{"compound": "GeTiV", "space_group": "I4/mmm", "method": "DFT-PBEsol", "C33 [GPa]": 325.2, "C44 [GPa]": 85.44, "intraband plasma frequency ωp (isotropic average) [eV]": 3.784, "ωp (basal plane) [eV]": 3.977, "ħω_p,c [eV]": 3.363, "directionally averaged resistivity–mean free path product [10⁻¹⁶ Ω m²]": 13.94}